DFT results

compound & symmetry & system & theory & remark & result \\
\hline
BiSn$_{2}$Zn & R3m & (11$\bar{2}$0) surface plane, film 8.7 angstroms in thickness & r2SCAN & - & mean nearest-neighbor separation 2.836 Å; slab thickness between the outermost nuclei 7.851 Å; smallest interatomic separation 2.731 Å \\
Be$_{2}$CdSe$_{5}$Zn$_{2}$ & R3m & neutral Se vacancy (next to 4 Zn), relative to the pure elements, supercell of 40 atoms & r2SCAN & - & energy of formation 3.9 eV \\
Ag$_{3}$Au$_{12}$Mn & P4/mmm & - & r2SCAN & - & length of lattice vector a 4.123 Å; length of lattice vector c 16.34 Å \\
GeP$_{2}$PbPt$_{10}$ & I4/mmm & - & r2SCAN & doubtful: the cell and its end members may not have kept one structure & energy of mixing ΔE$_{mix}$ (reference states: Pt$_{5}$PbP and Pt$_{5}$GeP, both in space group P4/mmm) 12.40 meV atom⁻¹ \\
Mo$_{8}$NbTa$_{2}$ & C2/m & - & r2SCAN+SOC & doubtful: it includes the strain energy of another functional's geometry & enthalpy of formation -0.1 eV/atom \\
LaPt$_{2}$Zn$_{4}$ & P4$_{2}$/mnm & neutral interstitial Ar atom, supercell of 28 atoms & HSE06 & - & DOS within ~0.4 eV of E$_{F}$ 0.288 states/eV per atom \\
cobalt digermanide & - & (100) film, around 7 angstroms thick, outermost cobalt swapped out for iridium & HSE06 & - & calculated band-gap energy 0.0 eV \\
InSb-IV & Cmcm & Y substituting for In (site 1 of 2), 1 in 12 & LDA & - & DOS within ~0.4 eV of E$_{F}$ 0.395 states/eV per atom \\
Ir$_{2}$RuSi$_{2}$Ta & I4mm & - & MACE-MPA-0 (machine-learned potential) & - & polycrystalline shear modulus in the Voigt-Reuss-Hill approximation 106.0 GPa; isotropic Young's modulus in the Voigt–Reuss–Hill (VRH) scheme 284.9 GPa; highest Γ-point phonon frequency of the simulation cell 389.9 cm-1; energy of mixing ΔE$_{mix}$ (reference states: TaRu$_{3}$Si$_{2}$ and TaIr$_{3}$Si$_{2}$, both in space group P4/mmm) -40.32 meV atom⁻¹; VRH Poisson's ratio 0.344; polycrystalline longitudinal sound velocity 5.563 km/s \\
AlCrSe$_{3}$ & Cmc2$_{1}$ & - & MS-B86bl & - & largest on-site spin moment 3.082 Bohr magnetons \\
ordered Sr$_{0.5}$Ca$_{0.5}$Co$_{2}$N$_{2}$ & I422 & - & HSEsol & - & mean atomic volume 14 A^3/atom \\
K2HgGeI6 & R3 & Cl substituting for I (next to 1 Ge), 1 in 24 & HSE06 & - & calculated max. energy gap near E$_{F}$ 2.873 eV; calculated HOMO-LUMO gap 2.873 eV \\
Pb$_{3}$Se$_{5}$Sn$_{2}$ & Immm & (001) surface plane, film 10.7 angstroms in thickness & r2SCAN & - & ionisation energy 4.9 eV \\
BaPd2InGe & P4/nmm & (100) surface, 4.5 Å film & HSE06 & - & DOS within ~0.2 eV of E$_{F}$ 0.370 states/eV per atom \\
LaPtSi$_{2}$ & Cmcm & - & AM05 & - & DOS within ~0.4 eV of E$_{F}$ 0.371 states/eV per atom \\
MoTlOCl4 & C2 & sheet, 2 layers & MS-PBEl & - & net magnetization 0.1 μB/atom \\